First-principles data

RuRhAl (Cmcm); PBEsol+SOC; density of electronic states g(E) within roughly 0.2 eV on either side of the Fermi level 1.080 states/eV per atom
CuAgGa2Se2Te2 (P1), on the lattice of CuAgAl2Se2Te2; r2SCAN; calculated smallest valence-to-conduction band gap at the same k-point 0.617 eV
CaZn₂N₂ (P-3m1, No. 164); HSE06; V/N 12.4 Å^3/atom
Sn₄PbS₂Se₃ (Imm2, No. 44); HSE06 (remark: doubtful: the cell and its end members may not have kept one structure); alloy formation enthalpy from the Immm parent compounds Pb₅S₂Se₃ and Sn₅S₂Se₃ -2.507 meV/atom